Relaxed structures from a DFT study of these cases:
- an N vacancy with added H near the interface of Al2SiO5 on GaN(0001)
- an N vacancy near the interface of Al2SiO5 on GaN(0001)

They can include metastable forms and reference structures, such as a clean host or a free molecule. Learned potentials proposed many of the starting structures, and made any amorphous part.

A periodic cell (Al30Ga75H5N74O76Si15, charge +2), relaxed in HSE06:
275
Lattice="11.4785 0 0 -0.4415 11.47 0 0.5053 -0.5656 23.5528" pbc="T T T"
N 3.581 0.925 0.048
N 0.46 1.661 0.067
N 2.692 3.959 0.099
N 8.064 5.55 0.095
N 10.268 7.845 0.073
N 7.227 8.605 0.081
N 0.984 10.136 0.054
N 9.369 10.868 0.099
Ga 8.45 0.717 0.525
Ga 5.379 1.496 0.5
Ga 7.563 3.735 0.572
Ga 4.505 4.512 0.585
Ga 1.41 5.292 0.635
Ga 9.864 6.006 0.624
Ga 3.631 7.534 0.558
Ga 5.84 9.837 0.586
Ga 2.803 10.56 0.613
Ga 2.236 2.191 0.703
Ga 10.684 3 0.668
Ga 6.687 6.822 0.651
Ga 0.572 8.33 0.663
Ga 8.931 9.079 0.747
Ga -0.343 11.379 0.729
N 8.46 0.688 2.505
N 5.391 1.447 2.49
N 7.59 3.74 2.538
N 2.285 2.192 2.631
N 10.681 2.979 2.613
N 4.507 4.497 2.562
N 1.421 5.294 2.591
N 9.817 6.039 2.585
N 6.715 6.811 2.608
N 3.612 7.561 2.554
N 0.552 8.332 2.601
N 5.839 9.885 2.552
N 2.749 10.618 2.578
N 8.937 9.1 2.664
N -0.357 11.379 2.65
Ga 6.705 0.191 3.188
Ga 3.64 0.927 3.207
Ga 8.9 2.467 3.192
Ga 5.825 3.228 3.176
Ga 2.748 3.999 3.199
Ga 11.136 4.769 3.221
Ga 8.038 5.526 3.198
Ga 4.94 6.284 3.187
Ga 1.877 7.062 3.237
Ga 10.265 7.815 3.243
Ga 7.146 8.595 3.225
Ga 4.075 9.341 3.191
Ga 0.992 10.114 3.242
Ga 9.339 10.9 3.241
Ga 0.52 1.7 3.258
N 5.827 3.228 5.143
N 6.708 0.189 5.158
N 3.628 0.934 5.181
N 0.529 1.696 5.21
N 8.911 2.464 5.157
N 2.744 3.993 5.17
N 11.139 4.763 5.172
N 8.04 5.526 5.162
N 4.944 6.286 5.155
N 1.866 7.065 5.19
N 10.258 7.831 5.196
N 7.144 8.601 5.186
N 4.072 9.353 5.167
N 0.977 10.123 5.199
N 9.349 10.897 5.194
Ga 11.558 -0.088 5.829
Ga 8.465 0.693 5.82
Ga 5.391 1.461 5.799
Ga 2.3 2.216 5.799
Ga 10.677 2.983 5.785
Ga 7.585 3.741 5.783
Ga 4.514 4.506 5.79
Ga 1.428 5.273 5.791
Ga 9.809 6.036 5.783
Ga 6.705 6.803 5.782
Ga 3.643 7.566 5.797
Ga 0.548 8.339 5.821
Ga 8.915 9.104 5.803
Ga 5.826 9.88 5.814
Ga 2.747 10.614 5.808
N 10.69 2.984 7.742
N 7.583 3.738 7.745
N 1.437 5.275 7.75
N 9.824 6.037 7.735
N 6.705 6.806 7.746
N 11.545 -0.093 7.808
N 8.464 0.694 7.787
N 5.366 1.47 7.772
N 2.289 2.209 7.793
N 4.515 4.503 7.759
N 3.65 7.566 7.755
N 0.561 8.355 7.785
N 8.918 9.102 7.767
N 5.824 9.896 7.792
N 2.736 10.611 7.8
Ga 3.619 0.928 8.326
Ga 11.152 4.764 8.349
Ga 8.046 5.533 8.327
Ga 10.261 7.827 8.347
Ga 6.688 0.227 8.434
Ga 0.502 1.7 8.379
Ga 8.927 2.489 8.365
Ga 5.826 3.239 8.435
Ga 2.758 4.01 8.378
Ga 4.949 6.281 8.406
Ga 1.891 7.059 8.371
Ga 7.148 8.588 8.372
Ga 4.072 9.328 8.413
Ga 0.965 10.135 8.438
Ga 9.323 10.875 8.436
O 3.491 0.865 10.315
N 8.958 2.513 10.316
N 11.186 4.761 10.318
N 8.082 5.552 10.265
N 1.911 7.058 10.312
N 10.299 7.824 10.289
N 7.133 8.584 10.335
N 6.649 0.286 10.399
N 0.484 1.691 10.357
N 5.839 3.248 10.4
N 2.764 3.99 10.359
N 4.946 6.264 10.379
N 4.077 9.325 10.394
N 9.278 10.869 10.437
N 0.954 10.169 10.486
Ga 9.847 6.049 10.839
Ga 2.232 2.24 10.881
Ga 7.622 3.785 10.906
Ga 1.458 5.303 10.933
Ga 6.724 6.777 10.905
Ga 0.569 8.301 10.913
Ga 5.87 9.917 10.882
Ga 11.461 -0.06 11.035
Ga 8.425 0.782 10.976
Ga 10.69 3.019 10.957
Ga 4.523 4.501 11.045
Ga 8.913 9.016 11.006
Ga 2.755 10.534 11.027
Ga 3.644 7.516 11.106
Ga 5.402 1.553 11.387
H 8.99 8.563 12.485
O 2.169 2.104 12.73
O 7.875 3.88 12.729
O 9.91 5.776 12.719
O 6.894 6.417 12.702
O 0.944 8.169 12.713
O 5.754 10.237 12.718
O 8.485 1.214 12.826
H 4.461 10.29 12.845
O 11.12 0.343 12.916
O 11.057 3.163 12.916
O 4.218 4.13 12.926
O 1.279 5.428 12.851
O 3.592 7.147 12.904
O 3.375 10.348 12.906
Al 0.59 1.773 13.518
Al 3.848 2.239 13.5
Al 11.223 4.859 13.455
Al 8.307 5.506 13.46
Al 9.537 0.205 13.824
Al 2.213 6.639 13.8
O 8.129 10.155 13.888
Al 8.254 2.63 13.978
Si 0.542 8.797 14.134
Si 6.479 10.08 14.16
Al 6.406 6.982 14.327
O 10.489 8.934 14.428
O 1.348 10.181 14.359
Si 2.851 10.777 14.433
O 3.474 0.867 14.529
Si 4.309 4.712 14.47
O 8.211 6.967 14.65
O 6.126 8.615 14.69
O 8.863 4.311 14.819
Al 8.83 8.636 14.772
O 5.581 5.563 14.862
O 6.865 2.479 14.959
O 1.155 7.534 15.039
O 4.04 3.204 15.111
O 2.993 5.51 15.1
O 6.471 -0.291 15.194
O 9.385 1.313 15.192
O 0.682 1.599 15.19
O 11.221 5.255 15.237
O 3.543 10.275 15.851
Si 9.832 4.749 16.017
O 8.596 9.435 16.257
Al 0.13 6.773 16.417
Si 6.608 2.47 16.514
Al 1.111 0.837 16.611
Al 5.641 -0.327 16.705
O 5.273 1.535 16.834
Al 3.618 2.442 16.771
O 10.159 3.384 16.848
O 1.799 3.501 16.939
O 9.688 6.103 16.9
O 0.805 10.583 16.853
Al 9.468 1.503 16.964
Al 2.808 5.076 16.974
O 6.583 3.911 17.189
O 2.726 0.986 17.293
O 11.156 8.181 17.331
O 7.733 1.635 17.438
O 1.472 6.194 17.414
Al 2.672 10.63 17.422
Al 0.282 3.248 17.723
O 4.015 3.916 17.746
O 3.888 6.62 17.699
O 6.719 6.778 17.723
Si 8.157 9.761 17.729
O 6.542 10.172 17.749
O 11.324 1.409 17.837
Si 0.385 9.438 17.95
O 9.383 -0.205 18.096
Al 8.437 6.73 18.212
O 2.009 9.058 18.208
O 4.225 10.812 18.225
Si 5.331 6.906 18.52
Al 2.417 7.33 18.48
Al 5.577 4.102 18.597
O 8.505 8.478 18.648
Al 10.717 0.193 19.219
O 11.334 4.106 19.152
O 8.862 5.309 19.235
O 4.99 8.319 19.239
Al 5.464 10.062 19.228
O 11.202 10.23 19.151
O 9.176 2.542 19.294
Al 7.546 1.745 19.363
O 5.389 5.602 19.546
O 6.202 2.825 19.622
Si 9.769 4.066 19.63
O 7.118 0.086 19.969
O 2.054 6.95 20.072
O 10.665 0.915 20.884
O 5.349 10.029 21.078
O 1.714 -0.388 21.301
O 7.696 2.022 21.303
O 1.416 2.565 21.315
O 10.111 3.769 21.253
O 2.314 4.728 21.334
O 9.369 7.321 21.302
O 8.03 9.835 21.339
O 4.617 2.648 21.409
O 6.339 7.512 21.368
O 2.921 9.044 21.38
Si 6.248 2.954 21.511
O 6.694 4.497 21.497
Al 5.663 5.887 21.532
O 0.242 6.009 21.477
Si 2.422 6.354 21.518
O 4.049 6.689 21.51
O 0.228 8.635 21.46
Si 6.759 10.794 21.483
Al 9.442 2.126 21.6
Al 0.452 4.229 21.592
Al 4.6 8.452 21.579
Al 0.824 0.988 21.76
Al 3.049 3.208 21.806
Al 7.915 8.133 21.75
Si 1.507 9.585 21.832
Si 10.855 7.31 21.866
H 4.031 0.354 22.582
H 8.517 4.997 22.63
H 9.876 10.221 22.634
N 7.178 -0.341 23.255
N 6.32 2.689 23.412
N 2.307 6.523 23.382
N 9.459 1.925 23.468
N 11.677 4.165 23.527
N 5.468 5.718 23.546
N 4.62 8.744 23.524

A periodic cell (Al30Ga75H5N74O76Si15, charge +1, net moment 1 μB), relaxed in HSE06:
275
Lattice="11.4785 0 0 -0.4415 11.47 0 0.5053 -0.5656 23.5528" pbc="T T T"
N 3.579 0.936 0.038
N 0.987 10.148 0.049
N 0.459 1.674 0.065
N 2.687 3.975 0.096
N 8.064 5.563 0.084
N 10.274 7.858 0.074
N 7.228 8.613 0.06
N 9.37 10.881 0.084
Ga 8.451 0.736 0.496
Ga 5.376 1.505 0.494
Ga 7.564 3.743 0.543
Ga 3.627 7.546 0.539
Ga 10.675 3.016 0.641
Ga 4.501 4.527 0.578
Ga 1.409 5.311 0.627
Ga 9.864 6.018 0.614
Ga 6.685 6.834 0.631
Ga 5.84 9.843 0.567
Ga 2.808 10.568 0.595
Ga 2.233 2.204 0.69
Ga 0.577 8.344 0.659
Ga 8.927 9.092 0.728
Ga -0.342 11.389 0.715
N 8.46 0.699 2.482
N 5.388 1.456 2.481
N 7.587 3.752 2.514
N 3.607 7.575 2.54
N 5.837 9.891 2.536
N 2.28 2.206 2.619
N 10.674 2.994 2.588
N 4.503 4.512 2.551
N 1.415 5.313 2.579
N 9.814 6.053 2.574
N 6.713 6.82 2.589
N 0.552 8.348 2.594
N 8.937 9.111 2.645
N 2.749 10.63 2.561
N -0.357 11.387 2.635
Ga 6.706 0.197 3.164
Ga 3.635 0.937 3.185
Ga 0.508 1.712 3.229
Ga 8.896 2.48 3.165
Ga 5.824 3.241 3.151
Ga 2.741 4.019 3.173
Ga 11.131 4.78 3.202
Ga 8.035 5.535 3.177
Ga 4.936 6.302 3.167
Ga 1.875 7.078 3.229
Ga 10.266 7.829 3.229
Ga 7.146 8.603 3.202
Ga 4.071 9.352 3.175
Ga 0.995 10.128 3.232
Ga 9.34 10.909 3.22
N 6.708 0.192 5.136
N 8.904 2.475 5.126
N 5.821 3.242 5.118
N 2.733 4.02 5.133
N 8.037 5.533 5.141
N 4.937 6.305 5.133
N 4.061 9.367 5.15
N 3.616 0.95 5.158
N 0.51 1.706 5.177
N 11.131 4.773 5.151
N 1.86 7.084 5.179
N 10.262 7.843 5.181
N 7.147 8.605 5.159
N 0.985 10.138 5.189
N 9.355 10.901 5.17
Ga 2.278 2.244 5.738
Ga 11.564 -0.08 5.816
Ga 8.474 0.701 5.782
Ga 5.384 1.469 5.754
Ga 10.665 2.994 5.764
Ga 7.582 3.747 5.758
Ga 4.501 4.523 5.753
Ga 1.416 5.294 5.772
Ga 9.806 6.049 5.764
Ga 6.7 6.81 5.758
Ga 3.635 7.581 5.791
Ga 0.548 8.36 5.823
Ga 8.915 9.11 5.785
Ga 5.822 9.874 5.783
Ga 2.749 10.634 5.808
N 8.484 0.693 7.738
N 5.36 1.468 7.73
N 2.238 2.272 7.707
N 10.664 2.995 7.718
N 7.574 3.734 7.721
N 4.494 4.516 7.714
N 1.415 5.305 7.723
N 9.818 6.051 7.711
N 6.697 6.804 7.714
N 3.639 7.581 7.745
N 8.922 9.102 7.744
N 5.818 9.872 7.745
N 11.565 -0.091 7.791
N 0.566 8.387 7.787
N 2.753 10.659 7.816
Ga 6.706 0.195 8.326
Ga 3.57 1.019 8.273
Ga 0.481 1.712 8.347
Ga 11.137 4.772 8.335
Ga 8.041 5.536 8.292
Ga 10.268 7.834 8.346
Ga 8.915 2.48 8.36
Ga 5.801 3.249 8.364
Ga 2.734 4.05 8.35
Ga 4.94 6.285 8.382
Ga 1.879 7.076 8.375
Ga 7.151 8.582 8.352
Ga 4.07 9.34 8.432
Ga 9.343 10.872 8.409
Ga 0.999 10.161 8.479
N 6.737 0.192 10.249
N 8.066 5.523 10.219
N 0.473 1.69 10.313
N 8.938 2.483 10.325
N 5.776 3.194 10.324
N 2.729 4.045 10.326
N 11.159 4.752 10.288
N 4.953 6.212 10.342
N 1.892 7.058 10.311
N 10.309 7.808 10.285
N 7.154 8.55 10.298
N 4.104 9.239 10.392
N 9.332 10.848 10.393
N 1.04 10.192 10.521
Ga 2.226 2.27 10.771
Ga 9.822 6.032 10.836
Ga 7.586 3.778 10.851
Ga 6.724 6.757 10.875
Ga 0.57 8.313 10.935
Ga 5.874 9.853 10.91
Ga 11.503 -0.066 11.043
Ga 8.472 0.703 10.958
Ga 5.517 1.4 11.031
Ga 10.681 3.015 10.965
Ga 4.49 4.476 11.048
Ga 1.403 5.32 10.958
Ga 8.919 9.009 10.993
H 4.018 0.482 11.058
Ga 3.65 7.442 11.098
Ga 2.842 10.329 11.319
H 9.033 8.654 12.479
O 2.285 1.996 12.611
O 6.009 10.429 12.595
O 7.589 3.827 12.695
O 9.798 5.664 12.677
O 6.848 6.384 12.656
O 0.946 8.202 12.734
O 8.39 1.091 12.827
O 5.522 1.824 12.839
O 11.11 0.361 12.885
O 11.146 3.144 12.853
O 4.135 4.101 12.906
O 1.164 5.447 12.853
O 3.557 6.975 12.864
O 3.343 10.057 13.033
Al 7.179 2.273 13.445
Al 0.661 1.753 13.466
Al 11.124 4.815 13.495
Al 8.206 5.433 13.497
Al 3.884 2.191 13.577
Al 2.157 6.607 13.801
Al 9.53 0.17 13.886
O 8.137 10.092 13.991
Si 6.447 10.084 14.077
Si 0.534 8.794 14.179
Al 6.336 7.013 14.253
Si 4.262 4.715 14.438
Si 2.871 10.676 14.431
O 3.494 0.777 14.495
O 5.936 8.633 14.527
O 10.475 8.832 14.466
O 1.299 10.182 14.479
O 8.107 7.015 14.607
O 8.822 4.468 14.838
O 5.548 5.557 14.803
Al 8.812 8.617 14.839
O 0.877 1.73 15.131
O 7.178 2.384 15.113
O 4.066 3.194 15.117
O 2.949 5.474 15.102
O 1.161 7.516 15.054
O 6.471 -0.318 15.177
O 11.217 5.247 15.265
O 9.784 0.75 15.457
O 3.548 10.254 15.901
Si 9.79 4.757 16.026
Al 0.104 6.764 16.43
O 8.579 9.239 16.395
Al 1.088 0.86 16.551
Si 6.703 2.435 16.598
Al 5.62 -0.373 16.674
O 5.328 1.529 16.835
Al 3.658 2.433 16.78
O 10.122 3.379 16.858
O 9.702 6.119 16.941
O 0.786 10.624 16.913
Al 9.505 1.334 17.011
O 1.777 3.522 17.006
Al 2.779 5.061 16.985
O 6.625 3.891 17.227
O 2.722 1.006 17.263
O 1.467 6.204 17.42
O 11.172 8.185 17.355
Al 2.66 10.663 17.432
O 7.798 1.606 17.548
Al 11.713 3.255 17.726
O 4.033 3.917 17.737
O 3.888 6.623 17.7
O 6.705 6.781 17.738
Si 8.143 9.702 17.822
O 6.533 10.146 17.776
O 11.319 1.4 17.868
Si 0.397 9.442 17.97
O 9.385 -0.284 18.209
Al 8.429 6.736 18.22
O 2.024 9.071 18.208
O 4.218 10.838 18.242
Si 5.318 6.91 18.53
Al 2.415 7.343 18.459
Al 5.584 4.104 18.601
O 8.454 8.446 18.8
O 11.314 4.114 19.176
Al 5.444 10.072 19.234
O 11.235 10.191 19.212
Al 10.756 0.152 19.251
O 8.831 5.318 19.263
O 4.968 8.318 19.272
Al 7.539 1.737 19.41
O 9.163 2.555 19.47
O 6.195 2.825 19.642
O 5.378 5.6 19.556
Si 9.759 4.101 19.671
O 7.104 0.084 19.985
O 2.063 6.969 20.057
O 10.683 0.911 20.897
O 5.347 10.028 21.089
O 1.735 -0.364 21.311
O 1.413 2.579 21.32
O 10.118 3.832 21.298
O 2.317 4.737 21.323
O 9.384 7.308 21.316
O 7.655 1.993 21.35
O 4.602 2.631 21.42
O 6.341 7.505 21.362
O 2.92 9.052 21.378
O 8.032 9.847 21.358
Al 9.432 2.156 21.531
Si 6.231 2.947 21.52
O 6.679 4.49 21.507
Al 5.653 5.886 21.518
O 0.293 6.044 21.489
Si 2.401 6.367 21.505
O 4.038 6.69 21.514
Al 4.598 8.445 21.548
O 0.225 8.659 21.468
Si 6.753 10.799 21.49
Al 0.457 4.245 21.584
Al 7.921 8.135 21.715
Al 0.826 1.002 21.762
Al 3.043 3.219 21.802
Si 1.512 9.602 21.827
Si 10.869 7.328 21.872
H 4.031 0.371 22.573
H 8.53 5.013 22.618
H 9.877 10.233 22.62
N 7.172 -0.335 23.26
N 9.458 1.941 23.429
N 6.306 2.7 23.422
N 2.306 6.536 23.38
N 11.682 4.183 23.523
N 5.464 5.728 23.541
N 4.621 8.751 23.509

A periodic cell (Al30Ga75H5N74O76Si15), relaxed in HSE06:
275
Lattice="11.4785 0 0 -0.4415 11.47 0 0.5053 -0.5656 23.5528" pbc="T T T"
N 3.581 0.942 0.033
N 0.99 10.155 0.046
N 0.461 1.678 0.058
N 2.69 3.981 0.092
N 8.068 5.571 0.079
N 10.277 7.865 0.074
N 7.229 8.622 0.057
N 9.373 10.887 0.082
Ga 8.453 0.742 0.499
Ga 5.378 1.513 0.495
Ga 7.566 3.75 0.542
Ga 3.631 7.554 0.545
Ga 10.678 3.019 0.642
Ga 4.504 4.534 0.579
Ga 1.412 5.317 0.629
Ga 9.866 6.025 0.618
Ga 6.688 6.842 0.631
Ga 5.841 9.85 0.571
Ga 2.811 10.575 0.597
Ga 2.236 2.209 0.689
Ga 0.579 8.353 0.663
Ga 8.929 9.099 0.73
Ga -0.339 11.395 0.719
N 8.463 0.706 2.481
N 5.391 1.466 2.475
N 7.591 3.76 2.51
N 4.507 4.522 2.547
N 3.61 7.587 2.539
N 5.838 9.901 2.536
N 2.283 2.214 2.611
N 10.679 3 2.585
N 1.419 5.323 2.576
N 9.818 6.063 2.572
N 6.716 6.831 2.585
N 0.557 8.359 2.595
N 8.94 9.12 2.645
N 2.752 10.639 2.556
N -0.351 11.394 2.635
Ga 6.707 0.208 3.173
Ga 3.638 0.946 3.192
Ga 0.516 1.719 3.239
Ga 8.9 2.488 3.169
Ga 5.827 3.249 3.156
Ga 2.744 4.024 3.178
Ga 11.135 4.788 3.206
Ga 8.038 5.545 3.18
Ga 4.939 6.312 3.172
Ga 1.878 7.088 3.235
Ga 10.271 7.839 3.236
Ga 7.149 8.614 3.208
Ga 4.07 9.366 3.189
Ga 1.004 10.139 3.247
Ga 9.345 10.918 3.227
N 6.708 0.204 5.135
N 3.621 0.961 5.145
N 8.91 2.484 5.123
N 5.825 3.252 5.113
N 2.736 4.028 5.127
N 11.135 4.782 5.149
N 8.042 5.546 5.137
N 4.94 6.321 5.13
N 0.518 1.714 5.177
N 1.863 7.095 5.178
N 10.27 7.856 5.183
N 7.151 8.617 5.159
N 4.058 9.386 5.158
N 0.998 10.152 5.198
N 9.36 10.912 5.173
Ga 11.572 -0.071 5.83
Ga 8.473 0.71 5.788
Ga 5.374 1.48 5.777
Ga 2.294 2.247 5.765
Ga 10.674 3 5.77
Ga 7.587 3.757 5.759
Ga 4.503 4.535 5.753
Ga 1.423 5.302 5.776
Ga 9.813 6.06 5.769
Ga 6.704 6.822 5.763
Ga 3.637 7.598 5.8
Ga 0.557 8.376 5.837
Ga 8.919 9.121 5.794
Ga 5.821 9.886 5.794
Ga 2.758 10.669 5.857
N 8.483 0.701 7.739
N 5.358 1.487 7.723
N 2.254 2.28 7.699
N 10.672 3.001 7.717
N 7.588 3.75 7.713
N 4.498 4.534 7.702
N 1.417 5.319 7.718
N 9.826 6.063 7.711
N 6.704 6.817 7.713
N 3.64 7.596 7.747
N 8.926 9.112 7.747
N 5.817 9.88 7.749
N 11.572 -0.086 7.798
N 0.574 8.402 7.795
N 2.767 10.702 7.847
Ga 6.692 0.214 8.324
Ga 0.506 1.724 8.349
Ga 11.145 4.779 8.337
Ga 8.048 5.548 8.294
Ga 8.922 2.489 8.36
Ga 5.808 3.263 8.351
Ga 2.736 4.054 8.351
Ga 4.942 6.297 8.38
Ga 1.883 7.084 8.386
Ga 10.276 7.847 8.354
Ga 7.152 8.596 8.36
Ga 9.348 10.885 8.413
Ga 3.585 1.073 8.496
Ga 4.06 9.361 8.452
Ga 1.024 10.178 8.508
N 6.69 0.208 10.25
N 8.076 5.536 10.219
N 0.521 1.689 10.308
N 8.952 2.487 10.321
N 5.801 3.231 10.301
N 2.731 4.042 10.315
N 11.162 4.755 10.285
N 4.963 6.217 10.332
N 1.891 7.051 10.318
N 10.311 7.813 10.292
N 7.157 8.563 10.305
N 4.104 9.218 10.405
N 9.322 10.863 10.392
N 1.051 10.178 10.553
Ga 2.385 2.163 10.671
Ga 7.595 3.784 10.84
Ga 9.831 6.032 10.839
Ga 8.442 0.716 10.947
Ga 5.395 1.426 10.94
Ga 10.722 2.999 10.945
Ga 6.726 6.764 10.871
Ga 0.578 8.311 10.945
Ga 5.859 9.863 10.913
Ga 11.515 -0.058 11.029
Ga 4.485 4.479 11.025
Ga 1.421 5.293 10.951
Ga 8.923 9.023 10.992
Ga 3.656 7.43 11.095
Ga 2.875 10.297 11.415
H 4.038 0.28 11.481
H 9.052 8.686 12.483
O 2.295 1.996 12.569
O 5.988 10.4 12.612
O 7.591 3.824 12.687
O 9.794 5.659 12.683
O 6.844 6.382 12.655
O 8.373 1.084 12.82
O 5.504 1.833 12.775
O 11.142 3.137 12.846
O 1.163 5.434 12.85
O 0.926 8.157 12.758
O 11.107 0.361 12.875
O 4.136 4.092 12.884
O 3.565 6.913 12.851
O 3.314 9.788 13.13
Al 0.687 1.753 13.418
Al 7.144 2.265 13.405
Al 3.871 2.146 13.534
Al 11.128 4.804 13.479
Al 8.199 5.421 13.491
Al 2.145 6.613 13.779
Al 9.528 0.178 13.868
O 8.133 10.094 14.002
Si 6.44 10.07 14.088
Si 0.521 8.775 14.195
Al 6.322 6.991 14.253
O 3.533 0.682 14.401
Si 4.243 4.693 14.409
Si 2.868 10.588 14.435
O 10.465 8.783 14.504
O 1.262 10.177 14.501
O 8.096 6.997 14.612
O 5.955 8.615 14.559
O 8.786 4.458 14.849
O 5.529 5.533 14.798
Al 8.79 8.605 14.839
O 0.902 1.718 15.092
O 7.136 2.364 15.081
O 4.03 3.159 15.085
O 2.939 5.459 15.094
O 1.169 7.507 15.073
O 6.459 -0.336 15.193
O 11.201 5.238 15.257
O 9.794 0.742 15.451
O 3.529 10.23 15.934
Si 9.775 4.75 16.016
Al 0.094 6.756 16.425
O 8.564 9.222 16.402
Al 1.066 0.83 16.506
Si 6.68 2.425 16.571
Al 5.589 -0.376 16.675
O 5.303 1.526 16.829
Al 3.622 2.44 16.759
O 10.115 3.365 16.84
O 9.695 6.108 16.94
O 0.765 10.608 16.93
Al 9.495 1.344 16.993
O 1.782 3.512 16.988
Al 2.775 5.063 16.957
O 2.701 0.995 17.226
O 6.615 3.88 17.207
O 1.459 6.19 17.419
O 11.166 8.161 17.385
Al 2.639 10.66 17.445
O 7.783 1.604 17.527
Al 11.713 3.24 17.698
O 4.028 3.922 17.715
O 3.881 6.632 17.698
O 6.698 6.776 17.742
O 11.314 1.39 17.846
Si 8.127 9.699 17.824
O 6.518 10.142 17.785
Si 0.381 9.428 17.989
O 9.37 -0.285 18.206
Al 8.426 6.735 18.215
O 2.009 9.066 18.229
O 4.199 10.847 18.259
Si 5.309 6.912 18.53
Al 2.4 7.333 18.457
Al 5.577 4.105 18.581
O 8.442 8.443 18.806
O 11.312 4.106 19.143
Al 10.746 0.155 19.237
Al 5.432 10.075 19.237
O 11.212 10.184 19.223
O 8.833 5.316 19.261
O 4.964 8.317 19.28
Al 7.535 1.742 19.392
O 9.162 2.552 19.448
O 6.195 2.835 19.633
O 5.368 5.596 19.55
Si 9.765 4.096 19.652
O 7.096 0.095 19.986
O 2.059 6.966 20.06
O 10.684 0.916 20.887
O 5.346 10.034 21.09
O 1.737 -0.363 21.304
O 7.66 2.005 21.34
O 1.416 2.582 21.316
O 10.129 3.825 21.28
O 2.315 4.741 21.326
O 9.384 7.318 21.317
O 4.604 2.641 21.412
O 6.344 7.508 21.359
O 2.921 9.053 21.375
O 8.03 9.856 21.352
Al 9.434 2.157 21.527
Si 6.235 2.955 21.512
O 6.684 4.498 21.501
Al 5.655 5.889 21.517
O 0.281 6.041 21.486
Si 2.407 6.371 21.507
O 4.041 6.693 21.51
Al 4.601 8.448 21.546
O 0.23 8.658 21.467
Si 6.752 10.807 21.488
Al 0.458 4.248 21.592
Al 7.921 8.144 21.712
Al 0.826 1.004 21.755
Al 3.045 3.223 21.801
Si 1.515 9.604 21.826
Si 10.869 7.331 21.873
H 4.035 0.375 22.567
H 8.534 5.022 22.614
H 9.881 10.24 22.619
N 7.174 -0.327 23.256
N 9.46 1.947 23.424
N 6.309 2.708 23.415
N 2.308 6.543 23.377
N 11.683 4.188 23.522
N 5.467 5.735 23.537
N 4.623 8.757 23.505
